## FePtPd6Ni8 in Cmmm
EAM (force field) results
bulk modulus: 159 GPa

## Al₂CrNb₃C₂ in P3m1, In dopant on an Al site (15-fold site), 1 out of 8
r²SCAN+SOC results
substitution energy: 0.50 eV

## Pd₄Y₃Mg in P4/mmm, neutral B interstitial, 32-atom host supercell, chemical potentials taken from the elemental phases
HSE06 results
remark: doubtful: it includes the strain energy of another functional's geometry
formation energy: 1.32 eV

## GaAg₂CaS₄ in I-42m, (100) slab, thickness t = 16.9 Å
r²SCAN results
density of states within about 0.2 eV of the Fermi level: 0.325 states/eV per atom

## MoW₃Ta₃ in R3m, Re dopant on a Mo site, 1 out of 4
HSE06 results
density of states within about 0.4 eV of the Fermi level: 0.498 states/eV per atom

## Au₆RhZr₂ in C2/m, (010) slab, thickness t = 5.8 Å
HSE06 results
density of states within about 0.2 eV of the Fermi level: 0.395 states/eV per atom

## AlB2-type hafnium diboride in P6/mmm, Al dopant on a Hf site, doped with 12.5% aluminum
r²SCAN+SOC results
density of states within about 0.4 eV of the Fermi level: 0.085 states/eV per atom

## W₅Ta₂Ti in I4/mmm, Mn dopant on a Ti site, 1 out of 4
r²SCAN results
substitution energy: 0.55 eV